Calculations on an O atom (bonded to 1 Ga and 2 Zn; 2.85 Å from the defect) at an O vacancy with one H 2.9 Å away (charge -1; as H on metal; the missing O was bonded to 1 Ga and 2 Zn; the metals nearest to the vacant site are Ga at 1.5 Å, Zn at 1.7 Å, Zn at 1.8 Å, Zn at 2.7 Å and Ga at 3.3 Å) in a-InGaZnO (In:Ga:Zn = 1:3:6) with HSE06 on r²SCAN geometries (remark: such values missed their lab check; a learned potential made the glass; metals trap two of the electrons, and in HSE06 such forms are almost never as stable as charge +1) yield a nuclear quadrupole coupling constant C_Q of ¹⁷O of 4.39 MHz.

Calculations on the gas-phase ligand exchange Ir(acac)(cod) + BCl3 → Ir(cod)Cl + BCl2OC(CH3)(CHC(CH3)(O)) (acac: acetylacetonate, cod: 1,5-cyclooctadiene) with r²SCAN-D4//ωB97X-D3(BJ) (remark: not checked against measurements) yield a ΔH of reaction at 298 K of -23.5 kJ mol⁻¹.